DFT results

compound, case, theory, largest on-site spin moment [μB], total energy per atom referenced to zero strain [meV atom⁻¹], "average in-plane stress σ_2D (+ tensile, − compressive) [N/m]"
Cr₄S₃OBr₄, "freestanding sheet, both in-plane lattice constants changed by +0.5%", LDA, 3.202, 0.512, 0.650